Simulation summary

hydroxylated monoclinic ZrO2(-111), with 4.5 bridging OH per nm², reaction Ru(acac)2(CO)2 → Ru(acac)(CO)2* + acac* (Ru(acac)2(CO)2 = bis(acetylacetonato)dicarbonylruthenium), 1.33 nm² cell by r2SCAN+rVV10 → Bader net atomic charge of the reacting Zr at the saddle point 2.65 e, Bader net atomic charge of the reacting Ru at the saddle point 1.35 e